Simulation summary

Cs2MnGeCl6 (Amm2) was studied in HSE06+D3, where its formation energy equals -1.76 eV/atom.
CaSnS3 (R-3) was studied in r2SCAN+rVV10, where its formation energy equals -1.24 eV/atom.
barium metasilicate (BaSiO3) (Cmc21) was studied in r2SCAN+rVV10, where its formation energy equals -3.27 eV/atom. Experimentally, BaSiO3 (amorphous) has a formation enthalpy of -3.26 eV/atom (298 K, glassy).
Within DFT (r2SCAN), NaYCo2O4 (P4/mmm) is found to have a formation energy of -1.96 eV/atom.